Calculated properties

At the PBEsol level, ordered NaAgBr1.5I0.5 (P4/mmm, no. 123) shows a direction-averaged hole mass mh (harmonic mean) of 0.425 mₑ, a G_VRH of 11.75 GPa, a Hill-averaged Young's modulus of 31.53 GPa, a max. Γ phonon freq. (computed cell) of 209.1 1/cm, a Poisson's ratio νH in the Hill approximation of 0.342 and a vL (polycrystal) of 3.085 km/s.

According to PBEsol, Cd2STe (R-3m) has a cell volume per atom of 23.2 Å³ per atom.

According to PBEsol, Ga3La2Sc (P4/mmm, no. 123) has a lowest ω_opt(Γ) (< 0 if imaginary) of 70.06 1/cm.

At the PBEsol level, HgNa2S2Se2Si (C2, no. 5) (remark: without LO-TO splitting) shows a highest phonon wavenumber at q = 0 (without LO–TO splitting) of 539 1/cm.